GGA-PBEsol gives the (001) face of scandium molybdenum oxide Sc2MoO6 (P42/mnm) (4.6 Å thin film) a surface formation energy of 1.57 J/m^2.
HISS predicts that CaLa2RhS2O4 (P-1) has a largest on-site spin moment of 0.731 μB.
r²SCAN predicts that the iron lead oxide FePbO3 (R-3) (remark: doubtful: it includes the strain energy of another functional's geometry) has a formation energy of -1.32 eV per atom.
GGA-PBEsol predicts that the neutral cadmium self-interstitial in magnesium cadmium zinc sulfide Mg2CdZn3S6 (Cm) (24 atoms per supercell, pure elements as reference) (remark: doubtful: it relaxed to a cell whose proportions differ from the given one's by over 8%) has a ΔE_f of 2.92 eV.
HISS predicts that the (010) face of calcium hafnium lead oxide Ca2HfPbO6 (P21/c) (8.7 Å thin film) has an ionization potential (IP) of 7.71 eV.
SCAN+rVV10 gives Co3Sn7 intermetallic (Im-3m) an electronic density of states near the Fermi level (within about 0.4 eV) of 0.425 states/eV per atom.
GGA-PBEsol gives tungsten diarsenide (Cmc21) a formation energy of -0.05 eV per atom.
DFT-LDA gives a neutral missing vanadium atom (site 4 of 5) in V11Mo intermetallic (Immm) (24-atom simulation cell) an electronic density of states near the Fermi level (within about 0.4 eV) of 1.497 states/eV per atom.
r²SCAN gives a neutral missing germanium atom (4-fold site) in yttrium iridium gallium germanide Y2Ir4GaGe3 (P-4m2) (30-atom simulation cell) an electronic density of states near the Fermi level (within about 0.4 eV) of 0.409 states/eV per atom.
r²SCAN predicts that the (110) face of ruthenium palladium arsenide RuPdAs (F-43m) (10.1 Å thin film) has an average nearest-neighbour interatomic distance of 2.449 Å, a slab thickness between the outermost nuclei of 8.181 Å and a shortest interatomic distance d_min of 2.394 Å.
HSE predicts that a (100) thin film of BaPtAuBi2 intermetallic (~10 Å thick, indexed on the ordered crystal's axes, outermost Bi replaced by Sb) has a workfunction of 3.78 eV.
HSE predicts that indium substituting for thallium (6-fold site) in Nb2Tl5S4Br9 (C2/m) (site fraction 1/10) has a theoretical widest DOS gap near the Fermi level E_F of 2.684 eV and a theoretical HOMO-LUMO gap of 2.684 eV.
SevenNet-0 (machine-learned potential) predicts that MgPt5Pd2 (I4/mmm) has a Voigt–Reuss–Hill shear modulus of 43.50 GPa, an aggregate Young's modulus Y (VRH) of 121.0 GPa, a stiffness matrix element C11 of 219.8 GPa, a stiffness matrix element C12 of 170.6 GPa, a stiffness matrix element C13 of 167.6 GPa and a stiffness matrix element C33 of 211.4 GPa.
HSE gives iridium substituting for indium in φ-AgIn2 (I4/mcm) (site fraction 1/16) an electronic density of states near the Fermi level (within about 0.4 eV) of 0.336 states/eV per atom.
r²SCAN predicts that the (111) face of VCr intermetallic (Fd-3m) (16.6 Å thin film) has a surface formation energy of 3.43 J/m^2.
rev-vdW-DF2 predicts that PbGeSe3 (P2/m) has a mean atomic volume of 25.2 Å^3/atom.
MACE-MPA-0 (machine-learned potential) gives a neutral missing oxygen atom (next to 2 Bi and 2 Cu) in copper bismuth oxide Cu2Bi5O12 (C2/m) (38 atoms per supercell, pure elements as reference) a ΔE_f of 0.24 eV.
r²SCAN predicts that Ba4AgIn (P4/mmm) has a lattice constant a of 4.206 Å and a c-axis lattice parameter of 15.74 Å.
GGA-PBEsol predicts that a neutral indium antisite on the yttrium site (next to 6 In, 3 Pd and 5 Rh) in Y2Rh3PdIn2 intermetallic (P3m1) (32 atoms per supercell, pure elements as reference) has a ΔE_f of 1.38 eV.
AM05 gives Y substituting for Ca (site 3 of 5) in SrCa11 (P4/mmm) (1 in 22) an electronic density of states near the Fermi level (within about 0.4 eV) of 1.222 states/eV per atom.
r2SCAN+rVV10 gives phosphorus substituting for sulfur (site 4 of 4) in zirconium cobalt sulfide Zr2CoS4 (Cm) (dopant: P, 5%) an electronic density of states near the Fermi level (within about 0.4 eV) of 0.223 states/eV per atom, a near-E_F spin polarization of -62.82 %, a cell spin magnetic moment of 6.025 μB and a largest on-site spin moment of 1.707 μB.
OFR2 predicts that a neutral missing nickel atom in La2Ru3Ni intermetallic (R-3m) (24-atom simulation cell) has an electronic density of states near the Fermi level (within about 0.4 eV) of 0.934 states/eV per atom.
MS0 predicts that the (010) face of hafnium titanium nitride Hf2TiN (Immm) (8.1 Å thin film) has a workfunction of 3.36 eV.
GGA-PBEsol predicts that bismuth substituting for antimony (6-fold site) in kagome metal potassium vanadium antimonide (site fraction 1/15) has an electronic density of states near the Fermi level (within about 0.4 eV) of 0.612 states/eV per atom.
HSE12s predicts that the (101) surface of Sc4ZrNi5 (P4/mmm) (12.2 Å film) (remark: doubtful: it includes the strain energy of another functional's geometry) has a surface formation energy of 1.79 J/m^2.
HSE predicts that the (100) face of TaPt5 intermetallic (C2/m) (12.6 Å thin film) has an electronic density of states near the Fermi level (within about 0.2 eV) of 0.526 states/eV per atom.
MACE-MPA-0 (machine-learned potential) gives a neutral missing zirconium atom (site 3 of 3) in yttrium zirconium nitride YZr5N6 (C2/m) (36 atoms per supercell, pure elements as reference) a ΔE_f of 3.12 eV.
GGA-PBEsol predicts that the (100) surface of RbCl2 (I4/mmm) (4.5 Å film) has an ionization potential (IP) of 6.34 eV.
vdW-DF3-opt2 gives a (010) thin film of MgTiAu4 intermetallic (t_film ≈ 9 Å, surface ∥ parent {001}_tet, Hg replacing the outermost Au) an electronic density of states near the Fermi level (within about 0.2 eV) of 0.808 states/eV per atom.
r²SCAN predicts that the (10-10) face of MgAu4CuAl2 intermetallic (R-3m) (5.1 Å thin film) (remark: doubtful: the cells may differ in a second way, such as a distortion that only some of them made, so their differences needn't come from the stated change) has a surface formation energy of 0.79 J/m^2.
r2SCAN+D3(BJ) predicts that a neutral Zr vacancy (next to 2 S and 4 Se) in ZrSSe (P2/m) (24-atom cell, from the pure elements) has a ΔE_f of 7.66 eV.
GGA-PBEsol gives the calcium lanthanum thorium nitride CaLa2ThN4 (I4/mmm) an incompressibility of 133 GPa.